Calculated properties

Compound; Symmetry; System; Theory; Remark; Result
α-cristobalite SiO2(101) surface with 4.9 single silanol groups per nm²; -; "C atom (in a molecule with no bond to the surface; bonded to 2 H, O and C; one of 3 alike) of intact adsorbed Sb(OEt)3, coverage = 0.61/nm2"; HSE06 ΔSCF on r²SCAN+rVV10 geometries; "not checked against measurements; less sure, as electrons probably drifted into a level that the hole pulls down"; core-level C 1s binding-energy shift (relative to C bonded to 2 H, O and C in gaseous Sb(OEt)3) 0.08 eV
nitrided SiO2 on the polar faces of 4H-SiC; -; "C atom (bonded to 4 Si at 1.86 to 2.00 Å; 2.8 Å from the defect's centre; 1.3 Å into the 4H-SiC from the interface at the Si face (0001) of 4H-SiC) at interstitial H (charge -1; 1.5 Å into the amorphous SiO2 from the interface at the Si face (0001) of 4H-SiC) in a stack"; HSE06 ΔSCF; "atoms' shifts narrowly missed their lab check; one small model of the interface; includes a wider rearrangement of the stack; atoms move off their sites"; C 1s CLS vs. the same atom with the defect absent 0.50 eV
clean Ge(100)-p(2×2) surface with asymmetric dimers; -; "C atom (bonded to H and 2 C; one of 2 alike) of intact adsorbed MgCp2, coverage = 0.78/nm2"; PBEsol ΔSCF on r²SCAN+rVV10 geometries; "not checked against measurements; partly dissociated, with a bond stretched by over 18%; less sure, as electrons probably drifted into a level that the hole pulls down"; C 1s XPS chemical shift vs. C bonded to H, 2 C and Mg in gaseous Cp2Mg -1.19 eV
pristine Cu(111); -; "C atom (bonded to H and 2 C; one of 5 alike) of intact adsorbed PhSH, coverage = 1.14/nm2"; RPBE ΔSCF on r²SCAN+rVV10 geometries; not checked against measurements; core-level C 1s binding-energy shift (relative to C bonded to H and 2 C in gaseous PhSH, a mean over 5 such atoms, after adding the adsorbate-free surface's work function) -1.05 eV
bare AlN(10-10); -; "C atom (bonded to 2 H, N and C; C-N 1.51 Å, C-C 1.52 Å) of intact adsorbed Hf(NEtMe)4, coverage 0.59 per nm²"; PBEsol ΔSCF on r²SCAN+rVV10 geometries; "not checked against measurements; partly dissociated, with a bond stretched by over 18%; at best metastable, as a reacted form is lower"; C 1s core-level shift with respect to C bound to 2 H, N and C in gaseous TEMAH -0.57 eV
bare Ir(111); -; C atom (bonded to 2 H, and to 2 Ir of the surface) of intact adsorbed CH2, coverage 0.98 per nm²; r²SCAN ΔSCF on r²SCAN+rVV10 geometries; "not checked against measurements; at best metastable, as a reacted form is lower"; "work-function-corrected C 1s binding energy shift vs. C with 4 bonded H neighbours in CH4 vapour (Φ of the adsorbate-free surface added) -2.29 eV; initial-state C 1s binding energy shift (vs. C bound to 4 H in gaseous CH4, work function of the adsorbate-free surface added) 2.41 eV; final-state (FS) term of the C 1s CLS (ref. C bound to 4 H in CH4 gas, adsorbate-free surface WF added) -4.70 eV"
clean Si-Co-Si trilayer-terminated CoSi2(111); -; "C atom (bonded to H and 2 C; one of 4 alike) of intact adsorbed benzotriazole, coverage = 0.91/nm2"; r²SCAN ΔSCF on r²SCAN+rVV10 geometries; not checked against measurements; "core-level C 1s binding-energy shift (relative to C bonded to H and 2 C in gaseous benzotriazole, a mean over 4 such atoms, after adding the adsorbate-free surface's work function) -0.71 eV; initial-state part of the C 1s shift (relative to C bonded to H and 2 C in gaseous benzotriazole, a mean over 4 such atoms, after adding the adsorbate-free surface's work function) 1.82 eV; final-state (screening) part of the C 1s shift (relative to C bonded to H and 2 C in gaseous benzotriazole, a mean over 4 such atoms, after adding the adsorbate-free surface's work function) -2.53 eV"
clean MgO(100) slab; -; "C atom (in a molecule with no bond to the surface; bonded to 2 H and 2 C; one of 2 alike) of intact adsorbed Ru(EtCp)2, coverage = 0.71/nm2"; r²SCAN ΔSCF on r²SCAN+rVV10 geometries; not checked against measurements; "core-level C 1s binding-energy shift (relative to C bonded to 2 H and 2 C in gaseous Ru(EtCp)2) -0.57 eV; initial-state part of the C 1s shift (relative to C bonded to 2 H and 2 C in gaseous Ru(EtCp)2) 0.13 eV; final-state (screening) part of the C 1s shift (relative to C bonded to 2 H and 2 C in gaseous Ru(EtCp)2) -0.70 eV"
amorphous HfO2 surface with F at an areal density of 6.7 atoms/nm²; -; "C atom (in CHO2; bonded to H and 2 O) of reacted HCOOH (split into CHO2 (on Hf) and H (on O)), coverage = 0.84/nm2"; HSE06 ΔSCF on r²SCAN+rVV10 geometries; "not checked against measurements; one small patch, and a learned potential made the glass; the surface is metastable, as it has a lower form; other products may be lower; less sure, as electrons probably drifted into a level that the hole pulls down"; C 1s XPS chemical shift with respect to C bound to H and 2 O in gas-phase HCOOH -1.50 eV
bare θ-TaN(0001), ending in Ta; -; "C atom (in C5HF6O2; bonded to O and 2 C, and to Ta of the surface; one of 2 alike) of reacted hexafluoroacetylacetone (enol) (split into C5HF6O2 (on Ta) and H (on Ta)), coverage = 1.12/nm2"; RPBE ΔSCF on r²SCAN+rVV10 geometries; "not checked against measurements; the surface is metastable, as it has a lower form; other products may be lower"; core-level C 1s binding-energy shift (relative to C bonded to O and 2 C in gaseous Hhfac, a mean over 2 such atoms, after adding the adsorbate-free surface's work function) -3.92 eV
hydroxylated wurtzite ZnO(10-10) slab with surface densities of 3.0 terminal OH, 3.0 bridging OH and 3.0 H2O per nm²; -; "C atom (in C2H6Al; bonded to 3 H and Al; one of 2 alike) of the adsorbed product of the step O-H* + AlMe3 → O-AlMe2* + CH4, coverage = 0.75/nm2"; r²SCAN ΔSCF on r²SCAN+rVV10 geometries; "not checked against measurements; the product may have lower forms"; "ΔBE(C 1s) vs. C bonded to 3 H and Al in AlMe3(g) -1.61 eV; C 1s XPS binding energy shift due to initial-state effects, relative to C attached to 3 H and Al in trimethylaluminum (TMA) vapor -0.70 eV; relaxation part of the C 1s core-level binding-energy shift relative to C with 3 H and Al neighbors in isolated gas-phase trimethylaluminum -0.91 eV"
4H-silicon carbide; No. 186; Co replacing Si (Co_Si), 4H polytype, charge +1, on the Si site with 4 C at 1.89 to 1.90 Å, atom: C with 1 Co at 1.88 Å and 3 Si at 1.91 Å, 1.9 Å from the defect; HSE06 ΔSCF on r²SCAN geometries; such values missed their lab check; "ΔEB(C 1s) relative to the same site in the perfect lattice 0.89 eV; C 1s XPS chemical shift vs. the mean of all carbon sites in the defect-free crystal 0.91 eV"
hydroxylated bixbyite In2O3(111) surface with 3.4 bridging OH groups per nm²; -; "C atom (in C9H24HfN3; bonded to 3 H and N; C-N 1.45 Å) of the adsorbed product of the step O-H* + Hf(NEtMe)4 → O-Hf(NEtMe)3* + HNEtMe, coverage = 0.56/nm2"; r²SCAN ΔSCF on r²SCAN+rVV10 geometries; "not checked against measurements; the product may have lower forms"; "carbon 1s core-electron binding-energy shift relative to C bonded to 3 H and N in gaseous Hf(NEtMe)4, averaged over 4 such atoms -1.28 eV; initial-state C 1s chemical shift relative to C bonded to 3 H and N in gaseous Hf(NEtMe)4, averaged over 4 such sites -0.58 eV; final-state relaxation contribution to the C 1s BE shift with respect to C bonded to 3 H and N in the gas-phase tetrakis(ethylmethylamido)hafnium molecule, averaged over 4 such atoms -0.70 eV"
clean hexagonal La2O3(0001); -; C atom (bonded to H and 2 O, and to O of the surface) of intact adsorbed HCOOH, coverage = 0.83/nm2; PBEsol ΔSCF on r²SCAN+rVV10 geometries; "not checked against measurements; at best metastable, as a reacted form is lower; a bond of the surface opens; a little less sure, as it converged slowly"; C 1s XPS chemical shift with respect to C bound to H and 2 O in gas-phase HCOOH -2.56 eV
β-Si3N4(0001) surface with 6.0 NH2 and 6.0 NH groups per nm²; -; "C atom (in a molecule with no bond to the surface; bonded to 3 H and C; one of 4 alike) of intact adsorbed Si(OEt)4, coverage = 0.67/nm2"; r²SCAN ΔSCF on r²SCAN+rVV10 geometries; not checked against measurements; "core-level C 1s binding-energy shift relative to C bonded to 3 H and C in gaseous Si(OEt)4 -0.67 eV; initial-state part of the C 1s shift (relative to C bonded to 3 H and C in gaseous Si(OEt)4) 0.03 eV; final-state (screening) part of the C 1s shift (relative to C bonded to 3 H and C in gaseous Si(OEt)4) -0.70 eV"
bare C54-TiSi2(001); -; C atom (bonded to 2 F, and to 2 Si and 2 Ti of the surface) of intact adsorbed CF2, coverage 0.64 per nm²; PBEsol ΔSCF on r²SCAN+rVV10 geometries; "not checked against measurements; the thin slab distorts; the surface is metastable, as it has a lower form; at best metastable, as a reacted form is lower"; work-function-corrected C 1s binding energy shift vs. C with 2 bonded F neighbours in CF2 vapour (Φ of the adsorbate-free surface added) -7.05 eV
bare α-Al2O3(1-102); -; "C atom (in C5H7O2; bonded to H and 2 C) of reacted acetylacetone (enol) (split into C5H7O2 (on Al) and H (on O)), coverage 0.82 per nm²"; HSE06 ΔSCF on r²SCAN+rVV10 geometries; "not checked against measurements; other products may be lower"; C 1s core-electron binding energy shift (ΔCEBE) from the C whose bonded neighbours are H and 2 C in gas-phase H(acac) -0.57 eV
Mo(110)-(2×1) with 0.5 ML of O in threefold hollow sites; -; "C atom (bonded to H and 2 C; one of 4 alike) of intact adsorbed benzotriazole, coverage = 0.89/nm2"; RPBE ΔSCF on r²SCAN+rVV10 geometries; not checked against measurements; core-level C 1s binding-energy shift (relative to C bonded to H and 2 C in gaseous benzotriazole, a mean over 4 such atoms, after adding the adsorbate-free surface's work function) -1.38 eV
bare monoclinic-phase ZrO2 (-111) substrate; -; "C atom (bonded to H and 2 C; one of 5 alike) of intact adsorbed aniline, coverage = 0.75/nm2"; PBEsol ΔSCF on r²SCAN+rVV10 geometries; not checked against measurements; C 1s binding energy shift referenced to the C bonded to H and 2 C in gas-phase C6H5NH2, average of 5 such atoms 0.05 eV
bare Co(0001); -; "C atom (in C2H6In; bonded to 3 H and In; one of 2 alike) of the adsorbed product of the step InMe3 → InMe2* + Me*, coverage 1.19 per nm²"; RPBE ΔSCF on r²SCAN+rVV10 geometries; "not checked against measurements; the product may have lower forms"; ΔBE(C 1s) vs. C bonded to 3 H and In in InMe3(g) (adsorbate-free surface work function added) -1.51 eV
clean TiN(100) slab; -; "C atom (in C4H10Ga; bonded to 2 H, C and Ga; one of 2 alike) of the adsorbed product of the step GaEt3 → GaEt2* + Et*, coverage = 0.86/nm2"; r²SCAN ΔSCF on r²SCAN+rVV10 geometries; "not checked against measurements; the product may have lower forms"; "core-level C 1s binding-energy shift (relative to C bonded to 2 H, C and Ga in gaseous GaEt3, after adding the adsorbate-free surface's work function) -2.61 eV; initial-state part of the C 1s shift (relative to C bonded to 2 H, C and Ga in gaseous GaEt3, after adding the adsorbate-free surface's work function) -0.42 eV; final-state (screening) part of the C 1s shift (relative to C bonded to 2 H, C and Ga in gaseous GaEt3, after adding the adsorbate-free surface's work function) -2.19 eV"
hydroxylated anatase TiO2(001), with 4.7 terminal OH per nm²; -; C atom (bonded to 3 H and C) of intact adsorbed EtCOOH, coverage 0.78 per nm²; r²SCAN ΔSCF on r²SCAN+rVV10 geometries; "not checked against measurements; the real surface's full reconstruction is left out"; "C 1s CLS vs. C bonded to 3 H and C in gas-phase propionic acid -0.58 eV; initial-state part of the C 1s shift (relative to C bonded to 3 H and C in gaseous EtCOOH) 0.62 eV; final-state (screening) part of the C 1s shift (relative to C bonded to 3 H and C in gaseous EtCOOH) -1.20 eV"
H/Si(100)-(2×1) (1 ML, one H per dimer atom); -; "C atom (in C8H11O2Si; bonded to H and 2 C; one of 5 alike) of the adsorbed product of the step Si-H* + SiPh(OMe)3 → Si-SiPh(OMe)2* + MeOH, coverage = 0.85/nm2"; r²SCAN ΔSCF on r²SCAN+rVV10 geometries; "not checked against measurements; the product may have lower forms; less sure, as electrons probably drifted into a level that the hole pulls down"; "core-level C 1s binding-energy shift (relative to C bonded to H and 2 C in gaseous SiPh(OMe)3, a mean over 2 such atoms) -0.84 eV; final-state (screening) part of the C 1s shift (relative to C bonded to H and 2 C in gaseous SiPh(OMe)3, a mean over 2 such atoms) -1.19 eV"
carbon (C); No. 227; Ir at a substitutional site (Ir_C), charge +1, atom: C with 3 C at 1.51 Å and 1 Ir at 1.83 Å, 1.8 Å from the defect; PBEsol ΔSCF on r²SCAN geometries; "such values missed their lab check; one k-point can split like atoms by about 0.3 eV"; ΔBE(C 1s) vs. defect-free bulk 0.48 eV
clean GaN(10-10) slab; -; "C atom (in C4H13N2Si; bonded to 3 H and N; C-N 1.45 Å; one of 2 alike) of reacted SiH(NMe2)3 (split into C4H13N2Si (on Ga and N) and C2H6N (on Ga)), coverage = 1.01/nm2"; HSE06 ΔSCF on r²SCAN+rVV10 geometries; "not checked against measurements; other products may be lower"; C 1s binding energy shift with respect to C bound to 3 H and one N in gaseous tris(dimethylamino)silane -0.45 eV
pristine Al(111); -; "C atom (in C6H5CoO; bonded to H, 2 C and Co; one of 5 alike) of the adsorbed product of the step CoCp(CO)2 → Co(C5H5)(CO)* + CO*, coverage = 0.91/nm2"; PBEsol ΔSCF on r²SCAN+rVV10 geometries; "not checked against measurements; the product may have lower forms; a charge-transfer final state, so the main line may lie higher"; core-level C 1s binding-energy shift (relative to C bonded to H, 2 C and Co in gaseous CoCp(CO)2, after adding the adsorbate-free surface's work function) -1.90 eV